N substituting for C in TaC (space group I4/mmm) (under -1.6% of biaxial strain in the (001) plane, 1 in 16) was studied in PBE, where its substitutional energy equals -0.8 eV.